DFT results

| compound | symmetry | theory | E_f [eV/atom] |
|---|---|---|---|
| Ag7AuCuSn2 | Cm | HSE06 | -0.01 |
| Ca2Al3Se6 | C2/m | PET-MAD-S 1.6 (machine-learned potential) | -1.33 |
| WPt4Cu3 | I4/mmm | PET-OMat-S (machine-learned potential) | -0.18 |
| CsZn2BO3Cl2 | R32 | PBEsol+D3 | -1.95 |